| crystal | symmetry | case | theory | remark | me* [m_0] |
|---|---|---|---|---|---|
| LiO4I | I41/a | 2D slab, thickness 1 layer | PBEsol+D3 | - | 1.12 |
| AlGaHfMoO8 | Cm | - | DFT (PBEsol) | doubtful | 2.17 |
| ordered BeZn2S1.5Se1.5 | Cm | - | DFT (PBE) | - | 0.18 |
| ordered BeAl1.5Ga0.5O4 | Pm | - | DFT (PBEsol) | - | 0.43 |
| HfSiO4 | I41/amd | - | DFT (PBEsol) | doubtful | 3.17 |
| In2AlGa2As5 | P1 | - | DFT (PBEsol) | - | 0.02 |
| Ag3NbTe2S2 | Cmm2 | - | DFT (PBEsol) | - | 1.01 |
| lithium aluminum gallium oxide (Li3Al2GaO6) | C2/m | - | revPBE | - | 0.49 |
| BiSbSeTe2 | R3m | 2D slab, 3-layer stack | PBE+D3(BJ) | - | 0.08 |
| ordered HfS0.5Se1.5 | Pm | 2D slab, thickness 1 layer | r2SCAN+rVV10 | - | 0.37 |
| K4CdAsP | R3m | - | r2SCAN+D3(BJ)-ATM | - | 0.27 |
| Ag3CuI4 | P-43m | - | DFT (PBE) | - | 0.16 |